DFT results

Compound	Symmetry	System	Functional	E_f [eV]
GePt3Si3Ti	Pm	neutral Ge-on-Si antisite defect (next to 5 Pt, 2 Si and 1 Ti), 32-atom cell, from the pure elements	PET-OMat-S (machine-learned potential)	0.42